First-principles data

BEEF-vdW run on AlZn5Sr6 (Cmmm), barium substitutional on strontium (Ba_Sr) (8-fold site), 16.7% Ba finished: N(E) within ~0.4 eV of EF = 0.740 states/eV per atom
v2-sregTM run on Ni4MgP2 (P42/mnm) finished: N(E) within ~0.4 eV of EF = 0.537 states/eV per atom
HSE06 run on La8GeSe4S3 (R-3m), neutral lanthanum monovacancy (V_La) (next to 3 S and 3 Se), 32-atom cell finished: N(E) within ~0.4 eV of EF = 0.379 states/eV per atom
r2SCAN run on Ta2Rh2GaAl (Amm2) finished: N(E) within ~0.4 eV of EF = 0.477 states/eV per atom
HISS run on Ba2As (Fm-3m), neutral barium monovacancy (V_Ba), 24-atom cell finished: N(E) within ~0.4 eV of EF = 0.528 states/eV per atom
PBEsol run on 9R-barium ruthenate, arsenic substitutional on oxygen (As_O) (site 1 of 2), 1 in 18 finished: N(E) within ~0.4 eV of EF = 0.603 states/eV per atom
GAM run on ordered Sr0.7Ca0.3 (P-1), yttrium substitutional on strontium (Y_Sr) (site 2 of 4), 1 in 21 finished: N(E) within ~0.4 eV of EF = 1.292 states/eV per atom
r2SCAN run on Ga2Rh3La (P6/mmm), neutral lanthanum monovacancy (V_La), 36-atom cell finished: N(E) within ~0.4 eV of EF = 0.462 states/eV per atom
HSE12s run on NbTi3Ge8 (C222), hafnium substitutional on titanium (Hf_Ti) (site 2 of 2), 1 in 6 finished: N(E) within ~0.4 eV of EF = 0.256 states/eV per atom
optB88-vdW run on Au3Ni2Ti3 (P-62m), tantalum substitutional on titanium (Ta_Ti), 1 in 9 (remark: doubtful: the average over energy may be far from the value at the Fermi level itself, and can even change the other way) finished: N(E) within ~0.4 eV of EF = 0.946 states/eV per atom
HISS run on 1T-niobium disulfide, silicon substitutional on sulfur (Si_S), 1 in 18 finished: N(E) within ~0.4 eV of EF = 0.379 states/eV per atom
r2SCAN+SOC run on Ir9Ta2Zr (P4/mmm) finished: N(E) within ~0.4 eV of EF = 0.457 states/eV per atom